A nanosheet of Sn4S4TeSe3 was studied in DFT (PBEsol) (remark: doubtful: the cell and its end members may not have kept one structure), where its mixing enthalpy ΔH_mix with respect to SnSSe and SnSTe in the same 2D structure equals 2.340 meV atom⁻¹.